Simulation summary

HSE06 predicts that Pb3SeO6 [R-3] (on the lattice of Ba3SeO6) has a calculated band gap of 2.42 eV.
HSE12s predicts that cubic PSc [Fm3̄m] (on the lattice of GaP) has a calculated band gap of 0.00 eV. As measured, unstrained PSc (Fm-3m) has a band gap of 1.1 eV (p to d gap).
SCAN0 predicts that NaNbO3 [Pm-3m] (at 2 GPa) has a calculated band gap of 4.10 eV. Measurements on NaNbO3 (cubic, Pm-3m) at ambient pressure find an optical gap of 3.29 eV (powder, polymerised gel synthesis, UV-visible absorption).
HSE06 predicts that orthorhombic Co₃Cr₂Ir₃ [Fmmm] (remark: doubtful: the cell isn't fully relaxed) has a calculated band gap of 0.00 eV.